DFT (r2SCAN) predicts that the (001) face of barium monosilicide (BaSi) in Cmcm (top layer BaSi, then BaSi) has a mean of the two principal surface stresses (tension positive) of 0.9 N/m. DFT (r2SCAN) gives the L21 Co<sub>2</sub>TiGe (110) surface (top layer Co<sub>2</sub>TiGe, then Co<sub>2</sub>TiGe) a mean of the two principal surface stresses (tension positive) of 3.6 N/m. DFT (r2SCAN) gives the (001) surface of ErB2C2 in P4/mbm (ending in half a plane of Er over B2C2) a mean of the two principal surface stresses (tension positive) of 1.4 N/m. DFT (r2SCAN) gives the Y<sub>6</sub>In<sub>2</sub>O (111) surface in Fm-3m (top layer half a layer of O, then Y<sub>3</sub>In) a mean of the two principal surface stresses (tension positive) of 0.3 N/m. r2SCAN+U predicts that the (11-20) surface of AgCoF3 in R-3c (ending in 2 F over F) has a mean of the two principal surface stresses (tension positive) of 0.8 N/m. r2SCAN+rVV10 gives the Sr<sub>6</sub>Bi<sub>3</sub>O<sub>2</sub> (001) surface in I4/mmm (top layer Sr, then Bi) a mean of the two principal surface stresses (tension positive) of 0.4 N/m. DFT (r2SCAN) predicts that the YFeSi<sub>2</sub> (10-1) surface in P2<sub>1</sub>/m (top layer Si, then Si and Fe) has a mean of the two principal surface stresses (tension positive) of 0.7 N/m. DFT (r2SCAN) gives the Y<sub>2</sub>MnZnC (001) surface in P4/mmm (top layer half a layer of MnZn, then Y<sub>2</sub>C) a mean of the two principal surface stresses (tension positive) of 0.8 N/m. DFT (r2SCAN) predicts that the Ti<sub>6</sub>GaN (3-2-12) surface in R-3 (top layer 2 Ti, then Ti<sub>2</sub>GaN) has a mean of the two principal surface stresses (tension positive) of 1.7 N/m. r2SCAN+rVV10 predicts that the C<sub>28</sub>H<sub>28</sub>Cu<sub>2</sub>I<sub>2</sub>N<sub>6</sub>S<sub>2</sub> (01-1) surface in P-1 (top layer 2 H (out of C<sub>2</sub>H<sub>2</sub>), then 2 C (out of C<sub>2</sub>H<sub>2</sub>) and C<sub>2</sub>H<sub>2</sub>) has a mean of the two principal surface stresses (tension positive) of 0.1 N/m. DFT (r2SCAN) gives the Zr<sub>2</sub>Au<sub>2</sub>In (100) surface in P4/mbm (top layer half a layer of In, then Au) a mean of the two principal surface stresses (tension positive) of 3.1 N/m. DFT (r2SCAN) predicts that the V<sub>2</sub>CAs MAX phase (0001) surface (top layer half a layer of As, then V) has a mean of the two principal surface stresses (tension positive) of 4.9 N/m. DFT (r2SCAN) predicts that the Ca<sub>2</sub>CrN<sub>3</sub> (110) surface in P-1 (top layer Ca, then N) has a mean of the two principal surface stresses (tension positive) of 0.2 N/m. DFT (r2SCAN) gives the Zr<sub>2</sub>Cr<sub>4</sub>Si<sub>5</sub> (010) surface in Ibam (top layer Si, then Cr) a mean of the two principal surface stresses (tension positive) of 1.1 N/m. DFT (r2SCAN) gives the (10-14) surface of ScAuAl4Ge2 in R-3m (ending in Al over Al and Ge) a mean of the two principal surface stresses (tension positive) of 1.2 N/m. DFT (r2SCAN) gives the TaZn<sub>2</sub> (11-20) surface in P6<sub>3</sub>/mmc (top layer Zn, then Ta<sub>2</sub>Zn<sub>2</sub>) a mean of the two principal surface stresses (tension positive) of 2.2 N/m. DFT (r2SCAN) predicts that the (110) surface of Heusler Rh2MnGe in Fm-3m (ending in Rh2MnGe over Rh2MnGe) has a mean of the two principal surface stresses (tension positive) of 3.7 N/m. r2SCAN+rVV10 predicts that the Sc<sub>4</sub>Te<sub>4</sub>Se (001) surface in C2/m (top layer Te, then Sc and Te) has a mean of the two principal surface stresses (tension positive) of 0.4 N/m. DFT (r2SCAN) predicts that the (001) surface of tetragonal CrB in I41/amd (ending in Cr over B) has a mean of the two principal surface stresses (tension positive) of -2.4 N/m. DFT (r2SCAN) predicts that the (010) face of chromium diantimonide (CrSb<sub>2</sub>) in Pnnm (top layer half a layer of Cr, then Sb) has a mean of the two principal surface stresses (tension positive) of -0.1 N/m. DFT (r2SCAN) gives the Ba<sub>4</sub>RhO<sub>6</sub> (11-20) surface in R-3c (top layer 2 Ba, then 2 O) a mean of the two principal surface stresses (tension positive) of 0.8 N/m. DFT (r2SCAN) gives the (100) surface of Mg3PdGa3 in C2/m (ending in half a plane of Mg over Pd) a mean of the two principal surface stresses (tension positive) of 1.2 N/m. DFT (r2SCAN) gives the stannite-type CuZn<sub>2</sub>InSe<sub>4</sub> (001) surface (top layer half a layer of Zn, then 2 Se) a mean of the two principal surface stresses (tension positive) of -0.1 N/m. DFT (r2SCAN) predicts that the delta-Ni<sub>5</sub>Ga<sub>3</sub> (110) surface (top layer half a layer of NiGa, then Ni) has a mean of the two principal surface stresses (tension positive) of 3.1 N/m.